DFT results

Within rev-vdW-DF2, cyclo-CCH₂CH₂CHCHCH₂CHCH adsorbed on Rh(100) is found to have a Bader charge on the adsorbate (net) of -0.32 e, a work function change upon adsorption at one adsorbate per 1.16 nm² of -1.05 eV and a highest harmonic wavenumber of the adsorbate of 3016 1/cm.

Ru(CO) on O/Ru(10-15) at an O precoverage of 11.8 atoms/nm² (1.35 nm² surface supercell) was studied in rev-vdW-DF2 (remark: the layer rearranges into a higher form than its reference, and a lower one may exist; the search may have missed a lower arrangement of the layer), where its Bader charge on the adsorbate (net) equals 0.94 e, its ΔΦ_ads equals -0.22 eV and its highest harmonic wavenumber of the adsorbate equals 2011 1/cm.

SiH2(NHtBu)2 adsorbed on bare rutile TiO2(110) (molecular adsorbate, areal density 0.65 nm⁻²) was studied in r²SCAN+rVV10 (remark: at best metastable, as a reacted form is lower in r2SCAN+rVV10), where its Bader charge on the adsorbate (net, positive for electron loss) equals 0.22 e and its adsorbate-induced shift of the vacuum level equals -1.19 eV.

AlCl3 adsorbed on Al-terminated γ-TiAl(110) precovered with 3.7 CH3CH(CH3)O per nm² (1.37 nm² surface supercell) was studied in rev-vdW-DF2 (remark: the layer rearranges into a higher form than its reference, and a lower one may exist; an adsorbed state may be short-lived; the search may have missed a lower arrangement of the layer), where its Bader charge on the adsorbate (net) equals -1.14 e, its ΔΦ_ads equals 0.55 eV and its highest harmonic wavenumber of the adsorbate equals 348 1/cm.

Within rev-vdW-DF2, Cu(CF3C(O)CC(CF3)O)(cod) adsorbed on Al/Cu-terminated θ-CuAl2(101) (cod: 1,5-cyclooctadiene) (remark: some starts fell apart, so it may be short-lived) is found to have a Bader charge on the adsorbate (net) of -2.86 e, a work function change upon adsorption at one adsorbate per 1.88 nm² of 0.19 eV and a highest harmonic wavenumber of the adsorbate of 3062 1/cm.

CH2OH adsorbed on Ir(111) precovered with 2.9 PF3 per nm² (1.03 nm² cell) was studied in rev-vdW-DF2, where its Bader charge on the adsorbate (net) equals -0.06 e, its ΔΦ_ads equals -0.35 eV and its highest harmonic wavenumber of the adsorbate equals 3542 1/cm.

Within r²SCAN+rVV10, Sn(NMe2)4 adsorbed on aminated monoclinic HfO2(001), with 3.8 bridging NH2 and 3.8 bridging OH per nm² (molecular adsorbate, areal density 0.95 nm⁻²) (remark: the surface is metastable, as it has a lower form; at best metastable, as a reacted form is lower in r2SCAN+rVV10) is found to have a Bader charge on the adsorbate (net, positive for electron loss) of -0.03 e and an adsorbate-induced shift of the vacuum level of 0.07 eV.

Within rev-vdW-DF2, Cu(hfac) adsorbed on Al/Cu-terminated η2-CuAl(001) (axes b < c < a) (hfac: hexafluoroacetylacetonate) is found to have a Bader charge on the adsorbate (net) of -2.39 e, a work function change upon adsorption at one adsorbate per 1.48 nm² of 0.70 eV and a highest harmonic wavenumber of the adsorbate of 3097 1/cm.